DFT results

- OH-terminated amorphous Ta$_{2}$O$_{5}$ (4.7 OH nm⁻²), reaction O-H* + Ru(tmm)(CO)3 → O-Ru(CO)3(tmm·H)* (Ru(tmm)(CO)3 = tricarbonyl(trimethylenemethane)ruthenium), slab cell with a surface area of 1.27 nm²: optB88-vdW//r²SCAN+rVV10 (remark: not checked against measurements; one patch of a glass that a learned potential made; the slab has a lower form) reaction energy (from the separated reactants to the adsorbed products) -1.05 eV
- methylated amorphous SiO2 (a model of SiOCH), with 2.8 Si-CH3 and 1.4 OH per nm², carrying the product of O-H* + Ru(cymene)(chd) → O-Ru(cymene)(chd·H)*, reaction Ru(cymene)(chd·H)* + H2 → RuH(cymene)(chd·H)* + H* (with that H on an atom that held the fragment), slab cell with a surface area of 1.45 nm²: rev-vdW-DF2//r²SCAN+rVV10 (remark: not checked against measurements; a product has no bond to the surface, and might desorb; one patch of a glass that a learned potential made; other bonds change too; the slab may have a lower form) reaction energy (from the separated reactants to the adsorbed products) -0.59 eV
- O loss from MoO(N(CH$_{3}$)$_{2}$)* on the Mo(111) facet giving Mo(N(CH$_{3}$)$_{2}$)* + O*: optB88-vdW//rev-vdW-DF2 (remark: this method puts whole depositions too far uphill) reaction energy (each species adsorbed separately) 0.30 eV
- the reaction COH* → OH* + C* on Si-terminated PtSi(011) (axes b < a < c): RPBE//rev-vdW-DF2 (remark: not checked against measurements; the surface itself rearranges) reaction energy (each species adsorbed separately) -0.67 eV
- the reaction CCHCHC* → CHCHC* + C* on Rh(111): optB88-vdW//rev-vdW-DF2 (remark: not checked against measurements) reaction energy (each species adsorbed separately) 0.56 eV
- dissociation of adsorbed MoNCl into adsorbed MoCl and N on Mo/N-terminated β-Mo$_{2}$N(001): optB88-vdW//rev-vdW-DF2 (remark: this method puts whole depositions too far uphill) reaction energy (each species adsorbed separately) 0.44 eV
- reaction of adsorbed ZnCl with adsorbed H to form adsorbed Zn and adsorbed HCl on Ir(111): r²SCAN+rVV10//rev-vdW-DF2 (remark: this method puts whole depositions too far uphill) reaction energy (each species adsorbed separately) 1.55 eV
- the reaction SiH2I2* → SiH2I* + I* on Ni-terminated δ-Ni2Si(100) (axes b < a < c): optB88-vdW//rev-vdW-DF2 (remark: not checked against measurements; an adsorbate has partly split; a pose with a barely broken bond is lower) reaction energy (each species adsorbed separately) -0.88 eV